Computed values

Crystal & Symmetry & Functional & Result \\
\hline
TiVW & P4/nmm & DFT (r2SCAN) & N(EF) 1.13 per eV per atom \\
neptunium carbide (NpC) & No. 166 & DFT (r2SCAN) & N(EF) 0.67 per eV per atom \\
barium magnesium rhenium nitride (Ba₂MgRe₂N₆) & No. 166 & r2SCAN with spin–orbit coupling & r²SCAN bandgap including SOC 1.73 eV \\
Ti-Ru-Pd compound Ti₃RuPd₂ & No. 123 & DFT (r2SCAN) & principal component of the electric field gradient at the ruthenium site 2.28 ×10²¹ V/m²; asymmetry parameter of the electric field gradient at Ru 0.00; size of the Ru NMR quadrupolar coupling CQ 25.3 MHz; max. NQR freq. (Ru) 7.59 MHz; principal component of the electric field gradient at the palladium site -1.29 ×10²¹ V/m²; asymmetry parameter of the electric field gradient at Pd 0.00 \\